Computed values

| compound | space group | case | functional | remark | result |
|---|---|---|---|---|---|
| C1 Mn6 N2 | P-31m | point defect Cl_N, substituted fraction x = 1/6 | r²SCAN | - | a 5.020 angstrom; c lattice constant 4.554 angstrom; average distance from the dopant site to its 6 nearest neighbors 2.353 angstrom; volume change per atom 9.775 % |
| Mo1 S2 Te2 W1 | R3m | point defect Bi_S (next to 3 Mo), substituted fraction x = 1/8 | r2SCAN+rVV10 | - | a 3.377 angstrom; c lattice constant 40.82 angstrom; average distance from the dopant site to its 3 nearest neighbors 2.838 angstrom; volume change per atom 3.027 % |
| MgHf2Ni2 | P4/mbm | - | rMS-RPBEl | - | calculated band gap Eg 0.00 eV |
| Mo4 S3 Se1 Te4 | P3m1 | point defect Br_Te (site 1 of 4), substituted fraction x = 1/12 | PBEsol+DMFT | - | largest long-lived d-shell local moment in the paramagnetic state 0.125 Bohr magnetons; largest instantaneous d-shell magnetic moment 1.787 Bohr magnetons |
| Co3 Cu1 Mg2 O6 | Pm | - | r²SCAN | not the ground state | spin polarization around the Fermi energy -63.68 %; maximum atom-resolved spin moment 2.674 Bohr magnetons |
| C4 Ta2 W1 Zr1 | C2/m | - | TPSS | - | density of states within about 0.4 eV of the Fermi energy 0.356 states/eV per atom |
| Cs1 O6 Te2 | Fd-3m | - | PBEsol+D3(BJ) | - | density of states within about 0.4 eV of the Fermi energy 0.062 states/eV per atom |
| Au1 Fe2 Pt1 | P4/mmm | (110) face, 3.8 Å slab | PBEsol+SOC | - | calculated band gap Eg 0.00 eV |
| B2 PdAl | Pm-3m | point defect Hf_Pd, x_Hf = 6.25% | BEEF-vdW | - | density of states within about 0.4 eV of the Fermi energy 0.427 states/eV per atom |
| Fe3AlN4 | R3m | neutral Fe vacancy (site 1 of 3), 32-atom cell | PBEsol | - | density of states within about 0.4 eV of the Fermi energy 0.537 states/eV per atom; maximum atom-resolved spin moment 0.003 Bohr magnetons |
| Cd1 Hf4 Pt4 Zn3 | P-1 | - | PBEsol | - | heat of formation -0.80 eV per atom |
| Mg2Cu3P | P63/mmc | (10-10) surface, 12.9 Å film | PBEsol | - | density of states within about 0.2 eV of the Fermi energy 0.253 states/eV per atom |
| C7 Ta6 W1 | C2/m | - | SevenNet-0 (machine-learned potential) | - | compression modulus 321 GPa |
| Cu2ZnGeS2Te2 | Fmm2 | neutral Ge vacancy, 32-atom cell, from the pure elements | SOGGA | doubtful: it includes the strain energy of another functional's geometry | defect formation energy 1.53 eV |
| YNbSi | P4/nmm | (100) surface, 7.9 Å film | r2SCAN+D3(BJ) | - | surface energy 2.12 J/m² |
| Cl6 Rb1 Sc1 Tl2 | R3 | point defect Ni_Tl (site 1 of 2), substituted fraction x = 1/6 | PBEsol | - | total spin magnetic moment of the cell 1 Bohr magnetons; maximum atom-resolved spin moment 0.890 Bohr magnetons |
| Sn4Si4CGe7 | Cm | - | r2SCAN+D3(BJ) | - | heat of formation 0.20 eV per atom |
| In1 Sn1 Ti4 | P-6m2 | - | PET-OMAD-S (machine-learned potential) | - | volume 17.8 Å3/atom |
| BeAl6P2As5 | C2 | far pair | PBEsol | doubtful | E(pair) − E(isolated defects) -0.152 eV |
| Cu2 Rb2 S1 Te1 | Amm2 | point defect N_S, substituted fraction x = 1/6 | r2SCAN+D3(BJ)-ATM | - | substitution energy E_sub 3.87 eV |
| Cd1 Se1 Te2 Zn2 | C222 | - | HSE06 | - | calculated largest eigenvalue gap in the neighborhood of the Fermi level 0.732 eV; calculated highest occupied to lowest unoccupied eigenvalue gap 0.732 eV |
| Pt3Ag7 | Pmm2 | (110) surface, 9.2 Å film | HSE06 | - | calculated band gap Eg 0.00 eV |
| Hf1 N6 Nb1 Ti4 | Pm | neutral point defect B_i, periodic cell with 24 atoms | TASK | - | density of states within about 0.4 eV of the Fermi energy 0.371 states/eV per atom |
| Sc2C3N6 | R32 | - | PBEsol | doubtful | effective mass of electrons 0.91 m₀ |
| C1 Ge5 Si6 | P1 | neutral point defect V_Si (site 2 of 3), periodic cell with 36 atoms | r²SCAN | - | largest displacement magnitude among host-lattice atoms 0.448 angstrom |
| Ti5Nb2 | C2/c | - | r²SCAN | - | heat of formation 0.06 eV per atom |
| Bi2 Ca1 Nb1 O8 | Cmmm | - | vdW-DF-cx | - | calculated band gap Eg 0.00 eV |
| As2 B4 P1 Sb1 | Cm | - | PBEsol | doubtful | effective mass of electrons 0.30 m₀ |
| HgZnSSe | P2221 | (110) surface, 12.2 Å film | HSE06 | - | avg. NN distance rNN 2.405 angstrom; separation of the film's two opposite outermost atomic planes 10.93 angstrom; closest atom–atom distance 2.276 angstrom |
| C1 Nb2 S1 Se1 | P3m1 | point defect N_C, substituted fraction x = 1/7 | rVV10 | - | density of states within about 0.4 eV of the Fermi energy 0.304 states/eV per atom |
| Ir3 Rh3 Ti2 | P-6m2 | neutral point defect V_Rh, periodic cell with 24 atoms | PBEsol | - | density of states within about 0.4 eV of the Fermi energy 0.874 states/eV per atom |
| Al2 As1 In4 P3 Sb2 | R3 | - | HSE06 | - | calculated band gap Eg 0.46 eV |